Calculations on GaZnIr₂ (P4/mmm, no. 123) with HISS yield a density of electronic states g(E) within roughly 0.2 eV on either side of the Fermi level of 0.171 states/eV per atom and an avg. Fermi velocity v_F of 12.30 10⁵ m/s. With r²SCAN+rVV10, we obtain for the (110) surface plane of CrMoTa₄ (P4/mmm, no. 123) (4.5 Å slab) (remark: doubtful) a density of electronic states g(E) within roughly 0.2 eV on either side of the Fermi level of 1.112 states/eV per atom.